## W(100) without adsorbates, one impact of a neutral 25 eV He atom, normal incidence, impact parameter 0.90 Å to a topmost W and 1.31 Å to a second W 1.5 Å below the top, T = 0 K, at maximum force on the projectile
r²SCAN molecular dynamics results
remark: one trajectory, not a mean
force on the incident particle: 72.0 eV/Å
internuclear distance between the projectile and the closest W atom: 1.06 Å
depth of the projectile relative to the highest host atom (positive below, negative above): 1.00 Å
projectile kinetic energy: 1.54 eV

## (101)-oriented α-cristobalite SiO2 with surface fluorine at an areal density of 4.9 × 10¹⁴ cm⁻², one impact of a neutral 50 eV Ar atom, θ = 0°, impact point 0.1 Å from the uppermost Si atom, impact parameter 0.72 Å to an F at +1.3 Å and 0.10 Å to an Si at −0.1 Å relative to the top, Ts = 0 K, at the instant of maximum projectile force
r²SCAN molecular dynamics results
remark: one trajectory, not a mean
force on the incident particle: 42.1 eV/Å
internuclear distance between the projectile and the closest F atom: 1.44 Å
depth of the projectile relative to the highest host atom (positive below, negative above): -2.22 Å
projectile kinetic energy: 28.02 eV

## structurally reorganized variant of NH2- and NH-bearing amorphous Si3N4, one impact of a neutral 25 eV H atom, normal incidence, impact line 1.12 Å from a N atom 4.2 Å below the top and 0.41 Å from a Si atom 5.2 Å below the top, slab at 0 K, at peak force on the projectile
r²SCAN molecular dynamics results
remark: one trajectory, not a mean; a learned potential made the glass
force on the incident particle: 70.4 eV/Å
internuclear distance between the projectile and the closest Si atom: 0.78 Å
projectile kinetic energy: 6.47 eV

## monolayer of MoS2, one impact of a neutral 50 eV Ar atom, incident at 55° from the normal, on a line that passes 1.18 Å from S at the top and 1.53 Å from S at the top, slab at 0 K, at the moment of the greatest force on the projectile
r²SCAN molecular dynamics results
remark: one trajectory, not a mean
force on the incident particle: 26.8 eV/Å
internuclear distance between the projectile and the closest S atom: 1.62 Å
depth of the projectile relative to the highest host atom (positive below, negative above): -1.40 Å
projectile kinetic energy: 35.82 eV

## adsorbate-free amorphous InGaZnO4, one impact of a neutral 5 eV Cl atom, normal incidence, aimed 0.1 Å from the highest In atom, on a line passing 1.69 Å from O at the top and 0.10 Å from In 1.2 Å below the top, slab at 0 K, at the moment of greatest force on the projectile
r²SCAN molecular dynamics results
remark: one trajectory, not a mean; a learned potential made the glass
force on the incident particle: 18.1 eV/Å
internuclear distance between the projectile and the closest In atom: 1.88 Å
depth of the projectile relative to the highest host atom (positive below, negative above): -0.66 Å
projectile kinetic energy: 0.31 eV

## (100)-oriented Si slab with a 2×1 reconstruction and every dimer atom singly terminated by F, one impact of a neutral 25 eV Ne atom, normal-incidence trajectory, lateral offset 1.31 Å from Si (2.5 Å below top) and 0.63 Å from Si (3.9 Å below top), T = 0 K, evaluated when the force on the projectile is greatest
r²SCAN molecular dynamics results
remark: one trajectory, not a mean
force on the incident particle: 29.7 eV/Å
internuclear distance between the projectile and the closest Si atom: 1.30 Å
depth of the projectile relative to the highest host atom (positive below, negative above): 2.77 Å
projectile kinetic energy: 4.32 eV

## freestanding 1LG, one impact of a neutral 25 eV Xe atom, normal incidence, impact line 1.10 Å from one top C atom and 1.11 Å from another top C atom, slab at 0 K, at peak force on the projectile
r²SCAN molecular dynamics results
remark: one trajectory, not a mean
force on the incident particle: 18.8 eV/Å
internuclear distance between the projectile and the closest C atom: 2.28 Å
depth of the projectile relative to the highest host atom (positive below, negative above): -1.44 Å

## Cu(110) without adsorbates, one impact of a neutral 25 eV Ar atom, normal incidence, impact parameter 1.25 Å to a topmost Cu and 1.01 Å to a second Cu 1.1 Å below the top, T = 0 K, at maximum force on the projectile
r²SCAN molecular dynamics results
remark: one trajectory, not a mean
force on the incident particle: 32.0 eV/Å
internuclear distance between the projectile and the closest Cu atom: 1.55 Å
depth of the projectile relative to the highest host atom (positive below, negative above): -0.09 Å
projectile kinetic energy: 4.53 eV

## (2×1)-O phase on Mo(110), with half a monolayer of O in threefold hollow sites, one impact of a neutral 15 eV Ar atom, incident normally, aim point 0.1 Å from the uppermost atom, O, path passing O 1.1 Å above the top at 0.10 Å and Mo at the top at 1.65 Å, slab at 0 K, at the instant the projectile feels the largest force
r²SCAN molecular dynamics results
remark: one trajectory, not a mean
force on the incident particle: 17.0 eV/Å
internuclear distance between the projectile and the closest O atom: 1.73 Å
depth of the projectile relative to the highest host atom (positive below, negative above): -2.42 Å
projectile kinetic energy: 4.37 eV

## clean MgO(100) surface, one impact of a neutral 15 eV Ar atom, incident along the normal, aimed at a point 0.1 Å from the highest Mg atom, on a line that passes 0.10 Å from Mg at the top and 0.09 Å from O 2.1 Å below the top, slab at 0 K, at the moment of the greatest force on the projectile
r²SCAN molecular dynamics results
remark: one trajectory, not a mean
force on the incident particle: 27.1 eV/Å
internuclear distance between the projectile and the closest Mg atom: 1.63 Å
depth of the projectile relative to the highest host atom (positive below, negative above): -1.37 Å